First-principles data

Q: What does r2SCAN+U give for monoclinic Ba(VO)2(AsO4)2 (Cc)?
A: The net spin moment is 0.0 Bohr magnetons per atom.

Q: What does r2SCAN shifted to the HSE06 gap give for monoclinic Cu2Al2TeSe3 (C2)?
A: The calculated offset of the absorption onset above the band gap is 0.14 eV, the lowest photon energy with direct absorption coefficient α_dir ≥ 10 μm⁻¹ is 3.31 eV, the optical absorption coefficient for vertical transitions at a wavelength of 589 nm is 0.22 per μm and the η_max of an ideal 0.5 μm thick solar cell (direct transitions only) is 17.0 %.

Q: What does r²SCAN give for rhombohedral Gd2Zn17 (R-3m)?
A: The ρλ along the worst axis is 22.1 ×10⁻¹⁶ Ω m².

Q: What does r²SCAN give for trigonal YScPt2Ga2 (P-3m1)?
A: The DOS at the Fermi level is 0.45 per eV per atom.

Task: estimate the r2SCAN+rVV10 shifted to the HSE06 gap result for orthorhombic TbErSe2Br2 (Pmm2).
Answer: real part of the refractive index for E ∥ a at 589 nm 2.33, index of refraction along b at a wavelength of 589 nm 2.47 and nc(589 nm) 2.22

Task: estimate the r2SCAN+rVV10 shifted to the HSE06 gap result for monoclinic CsHg3Cl7 (C2/m).
Answer: lowest photon energy with direct absorption coefficient α_dir ≥ 1 μm⁻¹ 3.65 eV, calculated offset of the absorption onset above the band gap 0.19 eV, lowest photon energy with direct absorption coefficient α_dir ≥ 10 μm⁻¹ 4.20 eV, optical absorption coefficient for vertical transitions at a wavelength of 589 nm 0.00 per μm and η_max of an ideal 0.5 μm thick solar cell (direct transitions only) 0.7 %

Task: estimate the r²SCAN result for rhombohedral Mn17S18 (R-3m).
Answer: partial DOS of Mn 3d states at EF per eV and Mn atom 0.34 and partial DOS of S 3p states at EF per eV and S atom 0.45

Q: What does r2SCAN+U give for triclinic K2CuCoCl6 (P-1)?
A: The ΔE_hull is 23 meV atom⁻¹ and the density ρ is 2.94 g/cm^3.

Task: estimate the r²SCAN result for tetragonal Nb6VCu (I4/mmm).
Answer: G 40.5 GPa, Young's modulus (Y) 113 GPa, Poisson's ratio 0.39, density ρ 8.28 g/cm^3, hydrostatic bulk modulus 169 GPa and universal anisotropy 0.34

Q: What does r2SCAN+rVV10 give for rhombohedral K2CdSnCl6 (R3)?
A: The electron occupation of the 5p subshell per tin atom is 1.3, the electron occupation of the 3p subshell per chlorine atom is 5.6 and the centre of gravity of the occupied Cl 3p states with respect to the top of the valence band is -2.62 eV.

Task: estimate the r2SCAN+U shifted to the HSE06 gap result for tetragonal CrTiTaO6 (P4_2nm).
Answer: zero-frequency electronic refractive index 2.28, optical dielectric constant 5.20, 589 nm refractive index 2.36, long-wavelength Δn 0.136, birefringence (λ = 589 nm) 0.146 and Abbe number 21

Q: What does r2SCAN+rVV10 give for CeAgCl5 (C2/c)?
A: The zz component of the Ag electric-field-gradient tensor in its principal axis system is 3.96 ×10²¹ V/m², the ηQ(Ag) is 0.91, the zz component of the Ce electric-field-gradient tensor in its principal axis system is 11.8 ×10²¹ V/m² and the ηQ(Ce) is 0.19.

Task: estimate the r²SCAN result for tetragonal La2TaRh3As4 (P-4m2).
Answer: G 38.5 GPa, Young's modulus (Y) 106 GPa, Poisson's ratio 0.37, density ρ 9.20 g/cm^3, hydrostatic bulk modulus 135 GPa and universal anisotropy 0.10

Task: estimate the HSE result for CrP2 (C2/m).
Answer: calculated E_gap 0.0 eV

Q: What does r²SCAN give for tetragonal LaAu2Ga2 (I4/mmm)?
A: The reflectivity for light of wavelength 450 nm is 44 %, the reflectivity for light of wavelength 550 nm is 58 %, the reflectivity for light of wavelength 633 nm is 59 % and the reflectivity for light of wavelength 650 nm is 60 %.

Q: What does r2SCAN+rVV10 give for tetragonal PbY5Te4 (I4/m)?
A: The partial DOS of Pb 6s states at EF per eV and Pb atom is 0.007, the partial DOS of Pb 6p states at EF per eV and Pb atom is 0.15, the partial DOS of Y 4d states at EF per eV and Y atom is 0.71, the partial DOS of Te 5s states at EF per eV and Te atom is 0.006 and the partial DOS of Te 5p states at EF per eV and Te atom is 0.071.